Simulation summary

| Compound | Symmetry | Functional | Result |
|---|---|---|---|
| Mn-Zn compound MnZn2 | Pmn2_1 | r2SCAN meta-GGA | density of states within about 0.4 eV of the Fermi level 0.406 states/eV per atom; largest spin moment on one atom 3.562 μB |
| Bi6S2Se2Te5 | C2/m | r2SCAN+D3(BJ) | volume 32.2 Å³ per atom |